| Compound | Case | Method | Remark | Conduction band offset between the metal Fermi level and the oxide, E_CBM − EF [eV] |
|---|---|---|---|---|
| amorphous HfO2 layer between TiN(001) electrodes | interface 1 | PBEsol | one small model of the interface; the same calculation in HSE06 failed its lab check | 0.93 |